tetragonal TiZrHf2N (P4/mmm) / r2SCAN / size of the spin moment per titanium atom with spin-orbit interaction included: 1.00 μB
monoclinic CrNaP2S6 (P2_1/c) / r2SCAN / bulk/shear modulus ratio: 1.82 / compressional wave velocity: 3.53 km s⁻¹ / vt: 1.99 km s⁻¹ / mean sound speed: 2.21 km s⁻¹ / characteristic Debye temperature Θ: 232 K / κL,min: 0.52 W/m·K
triclinic NiAgLi2F6 (P1) / r2SCAN+U shifted to the HSE06 gap / calculated absorption threshold measured from the band-gap energy: 0.23 eV / direct absorption onset at α = 10 μm⁻¹: 2.56 eV / direct absorption coefficient at 589 nm: 0.00 per μm / photovoltaic efficiency limit of a 0.5 μm film from direct optical transitions: 11.0 %
monoclinic Mo2MnBa3O9 (C2) / r2SCAN+U / electron density-of-states effective mass: 1.9 m₀ / effective DOS Nc (T = 300 K): 6.6e+19 cm⁻³ / E(next same-spin CB) − E(lowest CB): 0.65 eV / energy offset to the CBM of the other spin channel: 0.76 eV / effective mass of a hole (m*h): 2.7 m₀ / hole DOS mass mdh: 4.0 m₀
tetragonal Pd6NiCo (P4/mmm) / r2SCAN / average volume per atom: 14.1 Å^3/atom
Tl2Hg(SeO3)2 (R-3m) / r2SCAN / n(Tl 6s) per atom summed over filled states: 1.8 / occupied Tl 6s band center relative to the valence band maximum: -2.96 eV / n(Tl 6p) per atom summed over filled states: 0.6 / occupied Tl 6p band center relative to the valence band maximum: -3.31 eV / n(Hg 5d) per atom summed over filled states: 9.9 / occupied Hg 5d band center relative to the valence band maximum: -4.96 eV
orthorhombic Sn3InCa4 (Pmm2) / r2SCAN / n(Sn 5p) per atom summed over filled states: 3.6 / occupied Sn 5p band centre relative to EF: -2.16 eV
Sb3SeBr4Cl3 (P3m1) / r2SCAN+rVV10 / hull distance: 58 meV/atom / cohesive energy Ec: 2.62 eV/atom / mass density: 4.21 g/cm3 / heat of formation with spin-orbit effects included: -0.707 eV/atom
ScPdAgAl (F-43m) / r2SCAN / reflectance trough wavelength: 420 nm / dip reflectivity R_dip: 30 %
tetragonal HgCs2I2F2 (I4/mmm) / r2SCAN shifted to the HSE06 gap with spin–orbit coupling / ordinary refractive index at 589 nm: 1.84 / n (E ∥ c, λ = 589 nm): 2.17
triclinic C11H16Cl3N5Pd (P-1) / r2SCAN+rVV10 / effective hole mass along a direction 14° from the a axis: 10 m₀ / hole effective mass at 6° from the b axis: 17 m₀
tetragonal AlFeNi2 (I4/mmm) / r2SCAN / magnetic moment per atom: 0.99 Bohr magnetons per atom
rhombohedral Lu2C3N6 (R-3c) / r2SCAN / Vzz(Lu): -2.20 ×10²¹ V/m² / EFG asymmetry parameter η at the Lu site: 0.00 / magnitude of CQ(Lu): 186 MHz / highest Lu NQR frequency: 39.8 MHz / Vzz(C): -4.22 ×10²¹ V/m² / EFG asymmetry parameter η at the C site: 0.15
hexagonal Bi2VY6 (P-62m) / r2SCAN+rVV10 / Drude plasma energy ħΩ_p: 1.64 eV / Fermi velocity vF (rms): 2.33 ×10⁵ m/s / ρ0λ product: 45.9 ×10⁻¹⁶ Ω m² / lowest plasma frequency ωp: 1.16 eV / largest intraband plasma frequency: 2.32 eV / product of resistivity and electron mean free path along the most favourable axis: 24.5 ×10⁻¹⁶ Ω m²
hexagonal VKBr3 (P6_3/mmc) / r2SCAN+U+rVV10 / conduction-band effective mass parallel to the ab plane: 3.2 m₀ / electron effective mass along c: 19 m₀
monoclinic NaHI2O6 (C2/c) / r2SCAN / Vzz(Na): -0.93 ×10²¹ V/m² / EFG asymmetry parameter η at the Na site: 0.96 / magnitude of CQ(Na): 2.33 MHz / highest Na NQR frequency: 1.33 MHz / Vzz(H): 0.59 ×10²¹ V/m² / EFG asymmetry parameter η at the H site: 0.20